formula; case; theory; remark; H binding energy relative to interstitial H 4.9 Å into a-InGa3Zn2O8, positive if bound, EF at the VBM of a-InGa3Zn2O8 [eV]; binding energy (positive if bound) relative to interstitial H 4.9 Å into the amorphous InGa3Zn2O8, Fermi level at mid-gap of amorphous InGa3Zn2O8 [eV]; binding energy (positive if bound) relative to interstitial H 4.9 Å into the amorphous InGa3Zn2O8, Fermi level at the CBM of amorphous InGa3Zn2O8 [eV]
tin substituting for gallium together with added hydrogen near the amorphous HfO2/amorphous InGa3Zn2O8 interface; within non-crystalline InGa3Zn2O8, 1.2 Å from interface no. 1; DFT (r2SCAN); "one site in one model; includes a wider rearrangement of the stack; not checked against measurements"; 0.03; 0.03; 0.03